## reaction Zr(CH3O)(MeCp)2(CH3)* → Zr(CH3O)(MeCp)2(CH2)* + H* on Al-terminated D023-ZrAl3(110)
harmonic transition-state theory on r2SCAN+rVV10//rev-vdW-DF2 results
remark: the same calculation in rev-vdW-DF2 missed its lab check on barriers
log10(k_1/s⁻¹), forward step, T = 200 °C: 6.5
log10(k_1/s⁻¹), forward step, T = 300 °C: 7.6
log10(k_1/s⁻¹), forward step, T = 400 °C: 8.3
log10 of the backward rate constant in site⁻¹ s⁻¹ at 300 °C and unit coverages: 0.5
log10 of the reaction probability per incident gas molecule at 300 °C: -0.7

## hydroxylated w-ZnO(0001) with a bridging OH coverage of 5.6 nm⁻², surface Zn atom (bonded to H and 3 O; 1.1 Å below the adsorbate-free surface's top heavy atom) beside intact adsorbed SiH4, surface coverage 0.92 nm⁻²
HSE06 ΔSCF on r2SCAN+rVV10 geometries results
remark: its lab check passed, but had no case like this; the slab has an unscreened polarization field; the slab's own field lowers the top's lines by roughly 0.2 eV against the substrate's; at best metastable, as a reacted form is lower; a bond of the surface opens
binding energy offset of the zinc 2p3/2 photoemission peak from the substrate's own peak: 0.23 eV

## adsorbed NH₃ on Sc–Si-terminated ScSi(010) (lattice constants ordered c < a < b)
rev-vdW-DF2 results
remark: this method missed its lab check on binding energies
harmonic Gibbs free energy of adsorption at 10 Pa and 200 °C: 0.02 eV
harmonic Gibbs free energy of adsorption at 10 Pa and 300 °C: 0.23 eV
harmonic Gibbs free energy of adsorption at 10 Pa and 400 °C: 0.42 eV

## diamond-cubic Ge in Fd-3m, Sb on Ge's site next to a vacancy of Ge, at the measured lattice, charge -1, spin 1, about C3v symmetry, nucleus: Ge with 3 Ge at 2.48 to 2.50 Å, with the most spin, mean of 3 alike
HSE results
remark: the ground state is unsure; probably depends on the cell's size; the isotropic part lacks core polarization
⁷³Ge A-tensor principal component with the smallest absolute value: -80.6 MHz
germanium-73 hyperfine tensor eigenvalue with the middle absolute value: -81.0 MHz
⁷³Ge principal hyperfine coupling constant (largest in magnitude): -95.9 MHz

## non-crystalline In-Ga oxide of metal composition In:Ga = 2:1, Ga atom (bonded to 4 O at 1.84 to 1.91 Å), quenched structure 6, no defects
r2SCAN with semicore states results
remark: such values missed their lab check; a learned potential made the glass
⁷¹Ga quadrupole coupling C_Q (eQV_zz/h): 25.0 MHz

## clean W(110) surface, C atom (bonded to 3 H and N, and to W of the surface) of intact adsorbed Ta(NMe2)5, surface coverage 0.88 nm⁻²
RPBE ΔSCF on r2SCAN+rVV10 geometries results
remark: its lab check passed, but had no case like this; partly dissociated, with a bond stretched by over 18%; at best metastable, as a reacted form is lower
C 1s BE (vs. E_F, one-point calibration to experiment): 285.27 eV

## SiC (carborundum) in F4̄3m, (110) biaxial tension, equal in-plane strains, zero out-of-plane normal stress
RPBE results
remark: not checked against measurements
biaxial σ_ideal (true stress, first peak): 41.1 GPa
in-plane equibiaxial strain ΔL/L_0 at the stress peak: 16 %

## Si(111), each top Si atom capped by one H, after adsorption of 5.2 HF nm⁻², removal of one surface atom as SiF3(g), 1.15 nm² surface cell
RPBE//r2SCAN+rVV10 results
remark: not checked against measurements; a rebuilt layer, which a real surface needn't reach; an upper bound
E_removal (easiest site found, any ligands from the surface): 2.37 eV